{"formula": "ZrNiCuAl", "sg": "P-3m1, No. 164", "xc": "r2SCAN", "bulk modulus [GPa]": 148}